DFT results

Q: What does r²SCAN+rVV10 give for Sr2PtSe (Fm-3m)?
A: The energy of formation is -1.37 eV/atom.

Q: What does r²SCAN+rVV10 give for HgB2S4 (I-4)?
A: The energy of formation is -0.38 eV/atom.

Q: What does r²SCAN+U give for monoclinic K2Fe2O5 (C2/m)?
A: The energy of formation is -1.50 eV/atom.

Q: What does GGA-PBE give for hexagonal CsYSn2S6 (P6_3/mcm)?
A: The energy of formation is -1.00 eV/atom.

Q: What does r²SCAN give for orthorhombic Hf2Zr3SnSb3 (Cmcm)?
A: The energy of formation is -0.66 eV/atom.

Task: estimate the r²SCAN result for trigonal Mg2Ni3Sn (P-3m1).
Answer: energy of formation -0.19 eV/atom

Task: estimate the r²SCAN result for GdFeO3-type bismuth manganite.
Answer: energy of formation -1.66 eV/atom

Task: estimate the B3LYP result for tetragonal Li3Ni2O2F3 (I4/mmm).
Answer: energy of formation -2.47 eV/atom

Q: What does r²SCAN give for tetragonal Sm2Au2CdH2 (P4/mbm)?
A: The energy of formation is -0.60 eV/atom.

Task: estimate the GGA-PBE result for orthorhombic OsBe3 (Pmmn) (no spin).
Answer: energy of formation -0.30 eV/atom

Q: What does r²SCAN give for Zr2V3Al (P63/mmc)?
A: The energy of formation is -0.15 eV/atom.

Task: estimate the HSE result for Rb2NaYbF6 (Fm-3m).
Answer: energy of formation -3.36 eV/atom

Q: What does HSE06+D3 give for tetragonal Tl2CuCoFeS4 (P4_222)?
A: The energy of formation is -0.56 eV/atom.

Task: estimate the r²SCAN result for cubic Ba2SrIrO6 (Fm-3m).
Answer: energy of formation -2.30 eV/atom

Task: estimate the r²SCAN+rVV10 result for orthorhombic mercuric oxide (Cmcm).
Answer: energy of formation -0.39 eV/atom
Experimentally, HgO (montroydite, Pnma) has a formation enthalpy of -21.7 kcal/mol (red form).

Q: What does GGA-PBE give for rhombohedral H3B7O9 (R3) (no spin)?
A: The energy of formation is -1.86 eV/atom.

Task: estimate the rev-vdW-DF2 result for InSbS3 (Pnma).
Answer: energy of formation -0.47 eV/atom

Task: estimate the r²SCAN+rVV10 result for Tl2PbGeS4 (Cc).
Answer: energy of formation -0.51 eV/atom

Task: estimate the GGA-PBE result for A15 V3Sb (Pm-3n).
Answer: energy of formation -0.21 eV/atom

Task: estimate the GGA-PBE result for B2 GdMg (Pm-3m).
Answer: energy of formation -0.10 eV/atom

Q: What does r²SCAN give for triclinic chromium(II,III) fluoride (P-1)?
A: The energy of formation is -2.89 eV/atom.

Task: estimate the r²SCAN+rVV10 result for rhombohedral Ca2MgMn6P6 (R-3).
Answer: energy of formation -0.86 eV/atom

Task: estimate the r²SCAN result for rhombohedral lead lutetium tantalate (R3).
Answer: energy of formation -2.60 eV/atom

Q: What does r²SCAN give for tetragonal LuNiP (I4_1md)?
A: The energy of formation is -1.28 eV/atom.

Task: estimate the r²SCAN+rVV10 result for monoclinic Pb2FeWO6 (P2_1/c).
Answer: energy of formation -1.79 eV/atom

Task: estimate the r²SCAN result for orthorhombic HfZrBe2B2 (Pmmm).
Answer: energy of formation -0.61 eV/atom

Q: What does r²SCAN+rVV10 give for tetragonal Ag2ZnF4 (I4/mmm)?
A: The energy of formation is -1.75 eV/atom.

Q: What does r²SCAN give for trigonal LaFeN2 (P3_121)?
A: The energy of formation is -1.01 eV/atom.

Task: estimate the r²SCAN+rVV10 result for triclinic ruthenium tetraphosphide.
Answer: energy of formation -0.54 eV/atom

Q: What does r²SCAN+U give for tetragonal Cs2MnBr5 (P4/mmm)?
A: The energy of formation is -1.53 eV/atom.

Q: What does r²SCAN give for CsCl-type rubidium fluoride?
A: The energy of formation is -2.82 eV/atom.
In experiments on RbF (Fm-3m), the formation enthalpy is -549.3 kJ/mol (298 K).

Task: estimate the r²SCAN result for monoclinic Mg2NbN3 (C2/c).
Answer: energy of formation -1.21 eV/atom